Crystal; Functional; Remark; Shortest adatom–Mn bond length at the global-minimum site [Å]; z_ad − z_top(clean) at the lowest-energy site [Å]; Bader charge in the most favourable adsorption site [e]; Size of the adatom's Hirshfeld spin moment at its lowest-energy binding site [μ_B]
a single W adatom on Cu(100) with Mn in a quarter of its top layer; GGA-PBEsol; "the adatom is metastable, as it's lower once it enters or rearranges the surface; functionals disagree on its spin; the added element's arrangement is assumed"; 2.03; 1.39; 0.23; 0.99